rhombohedral ordered Y2Mg0.5Zn0.5Ag (space group R-3m, No. 166), (0001)-oriented surface, Y termination above Zn
functional: r²SCAN
electron work function: 2.76 eV